Computed values

an extra Ir atom in hydrogenated amorphous silicon nitride (SiN:H) with 20% H (charge +1, Fermi level at mid-gap, mean over cells' lowest sites) was studied in DD-PBE0 on r2SCAN geometries (remark: not checked against measurements; the glass is a bond-switching model; the glass settled further in some cells), where its insertion energy relative to an isolated Ir atom equals -4.70 eV.
Within CCSD(T)//ωB97X-D3(BJ), the gas-phase dissociative ionization e⁻ + SiMe2(nBu) → SiMe(nBu)⁺ + CH3 + 2 e⁻ (remark: not checked against measurements) is found to have a thermochemical onset at 0 K of 9.91 eV.
Within HSE, antimony on the nitrogen site in GaN (charge +2, spin 1, about C1 symmetry, nucleus: Ga with 3 N at 1.89 to 1.92 Å and 1 Sb at 2.47 Å, 2.47 Å from the atom with the most spin) (remark: the ground state is unsure; the isotropic part lacks core polarization) is found to have a gallium-69 contact hyperfine constant of -43.9 MHz and a ⁶⁹Ga anisotropic hyperfine parameter b (A∥ = a + 2b) of 12.4 MHz.
gaseous NiOF⁺ (quintet, cation of: fluorooxonickel) was studied in ωB97M-V//ωB97X-D3(BJ) (remark: the singlet is spin-contaminated, so the true gap may differ much; a ground state's spin is unsure), where its singlet–quintet electronic energy gap, E(singlet) − E(quintet) equals 0.08 eV.
Within LAK + defect scattering theory, titanium on the silicon site in Ni₂Si [Pnma] (remark: not checked against measurements) is found to have an isotropic average of the dilute-limit defect resistivity per at.% of 20.4 μΩ cm per at.%.
Within ωB97M-V//ωB97X-D3(BJ), the gas-phase dissociation Mo(acac)⁻ → Mo + acac⁻ (acac: acetylacetonato) (remark: not checked against measurements; a ground state's spin is unsure; spin-contaminated) is found to have a ΔE_diss(0 K) of 1.12 eV.
the gas-phase reaction Al(CH3)BrCl → AlBr + CH3Cl was studied in RPBE//PBE0-D3(BJ) (remark: the same calculation in ωB97M-V missed its lab check on main-group barriers), where its Eyring activation enthalpy at 298 K (single step) equals 378.4 kJ mol⁻¹.
Within scalar-relativistic LDA, the isolated neutral Be–Tc diatomic system (lowest state found, referenced to the free atoms) (remark: not checked against measurements) is found to have an energy relative to the separated atoms at R = 1.4 Å of 2.413 eV, an energy relative to the separated atoms at R = 1.5 Å of 0.452 eV, an energy relative to the separated atoms at R = 1.6 Å of -0.867 eV, an energy relative to the separated atoms at R = 1.8 Å of -2.103 eV and an energy relative to the separated atoms at R = 2 Å of -2.278 eV.
Within r²SCAN, lead on the zinc site in ZnO (q = 0) is found to have an average Bader charge of 3 O atoms 2.3 Å from the defect center of -1.26 e, an atoms-in-molecules (AIM) charge of one oxygen atom 2.4 Å from the defect's center of -1.27 e, an atoms-in-molecules (AIM) charge of one oxygen atom 3.3 Å from the defect's center of -1.28 e, an average Bader charge of 9 Zn atoms 3.3 Å from the defect center of 1.27 e, an atoms-in-molecules (AIM) charge of one zinc atom 3.4 Å from the defect's center of 1.27 e and an atoms-in-molecules (AIM) charge of one oxygen atom 3.8 Å from the defect's center of -1.27 e.
the dangling orbital on arsenic coordinated by two Ga and one Al in the vicinity of the interface that Al₂O₃ forms with the As-terminated (001) surface of GaAs (1.0 Å into the GaAs from interface 2, the lower As-terminated (001) face of GaAs against Al2O3, total charge 0, reaction: As• + H2 → As-H + H) was studied in HSE (remark: one path at one site in one model; the released atom ends up bonded, not free; not checked against measurements), where its energy of the initial state relative to the neutral passivated site alone and a free H atom equals -1.48 eV and its energy of the transition state relative to the neutral passivated site alone and a free H atom equals -0.90 eV.
Within r²SCAN, the TaN (336̄2) twin boundary (WC type) (remark: not checked against measurements) is found to have a grain boundary energy of 2.884 J/m2 and a Vxs/A of 0.61 angstrom.
A surface Ru atom (bonded to 9 Ru, and to W of the adsorbate; level with the adsorbate-free surface's top heavy atom) beside the adsorbed product of the step WF6 → WF5* + F* on bare Ru(0001) slab (areal coverage of 0.99 per square nanometer) was studied in PBEsol ΔSCF on r2SCAN+rVV10 geometries (remark: its lab check passed, but had no case like this; the product may have lower forms), where its Ru 3d5/2 core-level binding energy (CLBE, Fermi-level reference, aligned to one measured peak) equals 279.79 eV and its binding energy offset of the ruthenium 3d5/2 photoemission peak from the substrate's own peak equals -0.20 eV.